| Compound | Space group | System | Method | Remark | Result |
|---|---|---|---|---|---|
| MgCoO<sub>3</sub>(0001) surface | R-3 | 9.0 Å thick layer | PBEsol | - | γ<sub>surf</sub> 0.80 J m-2 |
| HfWZn<sub>4</sub> | F-43m | neutral W on the Hf site, calculated in a cell of 24 atoms | r2SCAN | - | density of states N(E) averaged over approximately E<sub>F</sub> ± 0.4 eV 0.403 states/eV per atom |
| HfZr<sub>5</sub>N<sub>6</sub> | P-6m2 | neutral N vacancy (site 1 of 3), calculated in a cell of 48 atoms | PBEsol | - | density of states N(E) averaged over approximately E<sub>F</sub> ± 0.4 eV 0.283 states/eV per atom |
| Zn<sub>4</sub>SSe<sub>2</sub>Te | Amm2 | - | vdW-DF-C09 | - | electron effective mass m* 0.12 m₀ |
| MnFe<sub>3</sub>Pt<sub>2</sub>Al<sub>6</sub> | I4mm | - | PBEsol | - | mean atomic volume 12.5 Å^3/atom |
| In6P2As3Sb | P-4m2 | - | HSE06 | - | computed maximum gap around the Fermi energy 0.418 eV; computed occupied-unoccupied gap 0.418 eV |
| Ba3Zn2NiO6 | C2 | - | HISS | - | net spin moment 0.17 Bohr magnetons per atom |
| NiSnSb<sub>2</sub> | P3m1 | - | mBEEF | - | density of states N(E) averaged over approximately E<sub>F</sub> ± 0.2 eV 0.497 states/eV per atom; mean Fermi speed 6.139 10⁵ m/s |
| Cs<sub>3</sub>Rb<sub>3</sub>Bi<sub>2</sub>(11-20) surface | P3m1 | 16.1 Å thick layer | HSE06 | doubtful | computed direct gap E<sub>g</sub>,dir 0.272 eV |
| Hf<sub>3</sub>ZrO<sub>8</sub> | P-42m | - | MACE-MPA-0 (machine-learned potential) | doubtful: the cell and its end members may not have kept one structure | alloy formation enthalpy from the P4/nbm parent compounds ZrO<sub>2</sub> and HfO<sub>2</sub> -10.14 meV per atom |
| LaAuO<sub>3</sub>(1 0 0) surface | P2<sub>1</sub>/m | 15.3 Å thick layer | HSE06 | - | computed energy band gap 3.33 eV |
| Zr<sub>5</sub>Te<sub>6</sub> | P-3m1 | K incorporated on the Zr sublattice (site 1 of 4), 1 in every 15 substituted | r2SCAN | - | substitution energy E<sub>sub</sub> 1.53 eV |
| ZnIn<sub>2</sub>SnSb<sub>4</sub>(1 0 0) surface | I-42m | 16.0 Å thick layer | r2SCAN | - | computed direct gap E<sub>g</sub>,dir 0.509 eV |
| Mg<sub>3</sub>Y<sub>3</sub>AuCu<sub>2</sub>(10-10) surface | P-62m | 19.2 Å thick layer | HSE06 | - | density of states N(E) averaged over approximately E<sub>F</sub> ± 0.2 eV 0.711 states/eV per atom |
| Au<sub>2</sub>Ag<sub>12</sub>In<sub>5</sub>(1 0 0) surface | C2/m | 13.1 Å thick layer | PBEsol | - | γ<sub>surf</sub> 0.85 J m-2 |
| Cs<sub>2</sub>PbF<sub>6</sub>(11-20) surface | P-3m1 | 12.8 Å thick layer | r2SCAN+SOC | - | electron affinity (EA) 4.33 eV |